Calculations on Mn at an interstitial site in diamond cubic Si (space group #227) (charge +1, spin 2, about C3v symmetry, nucleus: Si with 4 Si at 2.34 to 2.35 Å, 4.81 Å from the atom with the most spin, mean of 3 alike) with r²SCAN on HSE06 geometries (remark: the isotropic part lacks core polarization) yield an isotropic hyperfine constant a(²⁹Si) of -4.32 MHz and an anisotropic ²⁹Si hyperfine constant b (A∥ = a + 2b) of -0.86 MHz.